Simulation summary

At the a dielectric-dependent hybrid with spin–orbit coupling level, the junction between β-(Al$_x$Ga$_{1-x}$)$_2$O$_3$ (x = 0.25) and β-Al$_{0.5}$In$_{0.25}$Ga$_{1.25}$O$_3$, coherently strained to (−201)-oriented β-Al$_{0.5}$In$_{0.25}$Ga$_{1.25}$O$_3$ shows a conduction band offset E$_c$(β-Al$_{0.5}$In$_{0.25}$Ga$_{1.25}$O$_3$) − E$_c$(β-Al$_{0.5}$Ga$_{1.5}$O$_3$) of -0.030 eV, a theoretical band gap E$_g$ of β-Al$_{0.5}$Ga$_{1.5}$O$_3$ of 5.304 eV and a theoretical band gap E$_g$ of β-Al$_{0.5}$In$_{0.25}$Ga$_{1.25}$O$_3$ of 5.127 eV. According to HSE06 with spin–orbit coupling, the junction between Zn$_x$Cd$_{1-x}$S (x = 0.8125) and ZnS, coherently strained to (110)-oriented Zn$_{0.8125}$Cd$_{0.1875}$S has a conduction band offset E$_c$(ZnS) − E$_c$(Zn$_{0.8125}$Cd$_{0.1875}$S) of 0.180 eV, a valence band offset E$_v$(Zn$_{0.8125}$Cd$_{0.1875}$S) − E$_v$(ZnS) of -0.038 eV, a theoretical band gap E$_g$ of Zn$_{0.8125}$Cd$_{0.1875}$S of 3.035 eV and a theoretical band gap E$_g$ of ZnS of 3.177 eV. According to HSE06 with spin–orbit coupling, the junction between Cd$_{0.3125}$Mg$_{0.6875}$S$_{0.5625}$Te$_{0.4375}$ and CdS$_{0.25}$Se$_{0.625}$Te$_{0.125}$, coherently strained to (001)-oriented CdSe has a conduction band offset E$_c$(CdS$_{0.25}$Se$_{0.625}$Te$_{0.125}$) − E$_c$(Cd$_{0.3125}$Mg$_{0.6875}$S$_{0.5625}$Te$_{0.4375}$) of -0.949 eV, a valence band offset E$_v$(Cd$_{0.3125}$Mg$_{0.6875}$S$_{0.5625}$Te$_{0.4375}$) − E$_v$(CdS$_{0.25}$Se$_{0.625}$Te$_{0.125}$) of -0.013 eV, a theoretical band gap E$_g$ of Cd$_{0.3125}$Mg$_{0.6875}$S$_{0.5625}$Te$_{0.4375}$ of 2.287 eV and a theoretical band gap E$_g$ of CdS$_{0.25}$Se$_{0.625}$Te$_{0.125}$ of 1.325 eV. At the HSE06 with spin–orbit coupling level, the junction between In$_{0.5}$Ga$_{0.5}$As$_{0.625}$Sb$_{0.375}$ and GaSb, coherently strained to (001)-oriented GaSb shows a conduction band offset E$_c$(GaSb) − E$_c$(In$_{0.5}$Ga$_{0.5}$As$_{0.625}$Sb$_{0.375}$) of 0.622 eV, a valence band offset E$_v$(In$_{0.5}$Ga$_{0.5}$As$_{0.625}$Sb$_{0.375}$) − E$_v$(GaSb) of -0.249 eV, a theoretical band gap E$_g$ of In$_{0.5}$Ga$_{0.5}$As$_{0.625}$Sb$_{0.375}$ of 0.216 eV and a theoretical band gap E$_g$ of GaSb of 0.589 eV.